Simulation summary

At the ωB97X-D3(BJ) level, InHF2 + SiH4 → InH2F + SiH3F (gas-phase ligand exchange) shows a length of the reacting In–F bond in the first reactant of 1.94 angstrom, a Mayer's bond order for the reacting indium-fluorine bond in the first-listed reactant of 0.86, a q_Hirshfeld(In) in the first reactant of 0.80 e, a separation between the Si and H atoms of the second reactant's reacting bond of 1.48 angstrom, a Mayer bond order (MBO) of the reactive Si–H bond in the second reactant of 0.96 and a Hirshfeld charge of the silicon atom in the second reactant of 0.29 e.